Simulation summary

Calculations on ordered GeSe0.25Te0.75 (No. 13) with GGA-PBEsol yield an average volume per atom of 24.7 A^3/atom.
Calculations on AlZr4 (No. 87) with GGA-PBEsol yield an average volume per atom of 20.9 A^3/atom.
With r²SCAN, we obtain for Au3CuLi16 (No. 87) an average volume per atom of 16.0 A^3/atom.
Calculations on Ga2MnO4 (No. 12) with r²SCAN (remark: not the ground state) yield an average volume per atom of 10.8 A^3/atom.
With r2SCAN+D4, we obtain for CuZn2Al (I4/mmm) an average volume per atom of 13.5 A^3/atom.
With r²SCAN, we obtain for Hf2Se4Zr (No. 1) an average volume per atom of 22.1 A^3/atom.
Calculations on Hf3Co2PtGe3 (Amm2) with SevenNet-l3i5 (machine-learned potential) yield an average volume per atom of 15.8 A^3/atom.
Calculations on Cd4Pt (No. 87) with r²SCAN yield an average volume per atom of 18.9 A^3/atom.
Calculations on CuZr8 (No. 139) with r²SCAN yield an average volume per atom of 21.9 A^3/atom.
Calculations on InScYZn (No. 131) with HSE yield an average volume per atom of 22.9 A^3/atom.
With SOGGA, we obtain for Co2CuTi2 (No. 127) an average volume per atom of 12.6 A^3/atom.
Calculations on Ag2Cl3Na (No. 139) with PET-OMAD-S+D3(BJ) (machine-learned potential) yield an average volume per atom of 19.7 A^3/atom.
With HSE, we obtain for ordered Sn0.4Ge0.6Se0.4Te0.6 (No. 160) an average volume per atom of 27.8 A^3/atom.
With PET-OMat-S (machine-learned potential), we obtain for Ag2Au6Mn (No. 12) an average volume per atom of 17.6 A^3/atom.
Calculations on ordered Mg0.25Cd0.75Te (No. 215) with MACE-MPA-0+D3(BJ) (machine-learned potential) yield an average volume per atom of 34.7 A^3/atom.
With HSE, we obtain for LiNaO2Zn (No. 12) an average volume per atom of 11.6 A^3/atom.